Computed values

ordered Sn0.5Si0.5O2 in #65, biaxially strained by +1.6% in the (001) plane by DFT (PBE) -> wavenumber of the lowest-lying optical phonon at the Brillouin zone centre (negative if imaginary) 149.0 1/cm
SnGeO4 in Cmmm, -1% biaxial strain in the (001) plane by PET-OMat-S (machine-learned potential) -> volume per atom 11.0 Å³/atom